Computed values

When the half-Heusler LiCdAs (110) surface (#216) (6.7 Å film) is calculated with GGA-PBE, the mean distance to the closest neighbouring atom is 2.689 Å, the film thickness measured between the outermost atomic centers is 4.846 Å and the shortest interatomic distance d$_{min}$ is 2.673 Å. We ran r²SCAN on the (110) surface of ScHfCu2 (P4/mmm) (4.5 Å film) and found that its density of states N(E) averaged over approximately E$_F$ ± 0.2 eV is 1.131 states/eV per atom.